When In8ZnCa2 (P4/mmm) is calculated with r2SCAN, the energy above hull is 42 meV/atom.
We ran r2SCAN + spin-orbit coupling on Bi3AsS3 (P21/m) (remark: The undoped crystal's own electrons and holes change the coefficient by 10 μV/K or more up to 10¹⁹ per cm³ at 300 K, up to 10²⁰ at 600 K and up to 10²⁰ at 900 K, and the second set's often at heavier doping and lower temperature too. Those values hang on the gap, and on giving electrons and holes the same relaxation time. r2SCAN usually makes a gap too narrow. HSE06 gives these bands a gap of 0.05 eV) and found that its undoped Seebeck coefficient (900 K) is 7 μV/K.
When I41md TaAs(001) on Pm-3m MgPd(110) is calculated with r2SCAN+rVV10 (remark: the work of separation and contact potential missed their lab checks), the work of separation is 1.41 J/m² and the contact potential is 0.12 eV.
When a Ba self-interstitial (Ba(i)) in Ba2NH (barium nitride hydride) (R-3m) (under the most favorable growth conditions for the defect) is calculated with r2SCAN with HSE06 band edges, the formation energy with Fermi level in mid gap is 1.81 eV.
We ran HSE06 on MnYSrS4 (P-1) and found that its theoretical least direct gap is 1.63 eV.
When Sc3LiCl8 (R-3m) is calculated with HSE06, the theoretical band gap is 0.5 eV.
We ran r2SCAN + spin-orbit coupling on Cu3Mn (I4/mmm) and found that its orbital moments (spins along c, Mn) is 0.011 μB and its orbital moments (spins along a, Mn) is 0.012 μB.
We ran r2SCAN on Ta6InCl18 (R-3) and found that its energy above hull is 2 meV/atom, its cohesive energy is 4.46 eV/atom, its density is 4.88 g/cm³ and its formation energy with spin-orbit coupling is -1.516 eV/atom.
When Li(O2)4 (R-3m) is calculated with r2SCAN+rVV10, the quadrupole coupling size (Li) is 0.097 MHz.
We ran r2SCAN + spin-orbit coupling on AuFeSc2C (P4/mmm) and found that its orbital moments (spins along a, Fe) is 0.011 μB.
We ran r2SCAN on GdMoO4Cl (C2/m) and found that its rms displacement at 298 K (Gd, a) is 0.084 Å, its rms displacement at 298 K (Gd, b) is 0.089 Å, its rms displacement at 298 K (Gd, c) is 0.084 Å, its rms displacement at 298 K (Mo, a) is 0.080 Å, its rms displacement at 298 K (Mo, b) is 0.098 Å and its rms displacement at 298 K (Mo, c) is 0.077 Å.
When Cu2MnTi3Se8 (R-3m) is calculated with r2SCAN + spin-orbit coupling, the magnetic anisotropy constant is -0.20 MJ/m³ and the magnetic anisotropy energy is -0.37 meV per magnetic atom.
We ran HSE06 + spin-orbit coupling on holes in Mo2WTe4Se2 (P3m1) and found that its highest power factor over relaxation time (300 K) is 4.7 ×10¹⁰ W/(m K² s), its highest power factor over relaxation time (600 K) is 9.1 ×10¹⁰ W/(m K² s) and its highest power factor over relaxation time (900 K) is 20 ×10¹⁰ W/(m K² s).
When Au-197 Mossbauer data on CsAuN12 (C2/c) is calculated with r2SCAN, the quadrupole splitting (Au) is 1.77 mm/s, the field gradient Vzz (Au) is 16.6 ×10²¹ V/m² and the field gradient's asymmetry (Au) is 0.12.
When a neutral vacant Au site (Va(Au)) in AuPdRhHf (Pmmm) (gold chemical potential at its upper limit) is calculated with r2SCAN, the unrelaxed formation energy is 1.95 eV.
We ran r2SCAN on Cs2PoF7 (C2/c) and found that its volume is 19 Å³ per atom.
When La2ZnIrO6 (R-3) is calculated with r2SCAN, the sizes of spin moments (with spin-orbit coupling, Ir) is 0.08 μB and the net spin moment (with spin-orbit coupling) is 0.17 μB per formula unit.
When Cl on O's site in KTlO2 (R-3m) (in the growth that favours it most) is calculated with r2SCAN with HSE06 band edges (remark: further charges may be stable), the formation energy with Fermi level at valence band top (charge +1) is 0.20 eV and the formation energy with Fermi level at valence band top (charge 0) is 2.24 eV.
When In5Pt2La4 (P2/m) is calculated with r2SCAN, the field gradient Vzz (Pt) is 34.8 ×10²¹ V/m² and the field gradient's asymmetry (Pt) is 0.35.
When an O self-interstitial (O(i)) in Y2Si2O7 (yttrium pyrosilicate) (P21/m) is calculated with r2SCAN with HSE06 band edges, the transition level above valence band (+2/+1) is 0.16 eV.
When CsHgZnCl5 (C2/c) is calculated with r2SCAN+rVV10, the field gradient Vzz (Hg) is -24.3 ×10²¹ V/m² and the field gradient's asymmetry (Hg) is 0.62.
When amorphous As21Sb16Se50Te13 is calculated with r2SCAN, the static dielectric constant is 14.904.
When Bi(0001) on BaO-ended BaSnO3(001) (cubic perovskite structure) is calculated with r2SCAN+rVV10 (remark: this method failed a lab check: a work of adhesion's change between two substrates), the contact angle is 84 degrees.
We ran r2SCAN on Ag2SiF6 (C2/m) and found that its rms displacement at 298 K (Ag, a) is 0.171 Å, its rms displacement at 298 K (Ag, b) is 0.175 Å, its rms displacement at 298 K (Ag, c) is 0.143 Å, its rms displacement at 298 K (Si, a) is 0.140 Å, its rms displacement at 298 K (Si, b) is 0.136 Å and its rms displacement at 298 K (Si, c) is 0.130 Å.